formula, symmetry, system, theory, result
ordered Ta0.5Nb0.5W, "Fm-3m, No. 225", "neutral W-on-Ta antisite defect, simulation box of 32 atoms", HSE06, DOS near E_F (about ±0.4 eV) 0.631 states/eV per atom
epsilon-TiO, -, "Lu-for-Ti substitution (3-fold site), sublattice concentration 1/18", SOGGA, DOS near E_F (about ±0.4 eV) 0.166 states/eV per atom
gamma-TiCu, P4/nmm, "Li substituting for Cu, 5% Li", HSE06, DOS near E_F (about ±0.4 eV) 0.438 states/eV per atom
W4Mo4Si12GeC19, "R3m, No. 160", -, HSE06, DOS near E_F (about ±0.4 eV) 0.285 states/eV per atom
Fe3Co2Ni7, "Amm2, No. 38", "neutral Co vacancy defect, simulation box of 24 atoms", r²SCAN, DOS near E_F (about ±0.4 eV) 0.605 states/eV per atom; spin polarization near E_F -51.25 %; total spin moment per cell 33.17 μB; largest atomic spin magnetic moment 3.184 μB
Co7Ni2Cu, "P3m1, No. 156", -, PBEsol, DOS near E_F (about ±0.4 eV) 0.937 states/eV per atom; spin polarization near E_F -58.05 %; largest atomic spin magnetic moment 1.676 μB
Y2Cu2GeSn, "P3m1, No. 156", "neutral Y vacancy defect (site 1 of 2), simulation box of 24 atoms", BEEF-vdW, DOS near E_F (about ±0.4 eV) 0.395 states/eV per atom
Sc5InAl2, I4/mcm, -, r²SCAN, DOS near E_F (about ±0.4 eV) 0.921 states/eV per atom